First-principles data

## 1L PdS2/MoSi2(110) interface
r²SCAN+rVV10 with HSE06 band edges results
remark: the sheet didn't stay whole; this method failed a lab check: a barrier's change between two contacts, against spectra
n-type SBH: 0.704 eV
p-type SBH: 1.533 eV

## NiTe2(0001)/AlGaAs2(112) [zincblende (110)]
r²SCAN+rVV10 results
shortest film–substrate distance: 2.71 Å
interface dipole barrier: 0.02 eV

## Al3Sc(111) on TaN(001) (rock salt type)
r²SCAN+rVV10 results
interfacial distance: 2.07 Å

## HfRu(110)/Bi2MoO6(100)
r²SCAN+rVV10 results
remark: this method failed a lab check: work of separation
separation work: 2.96 J/m²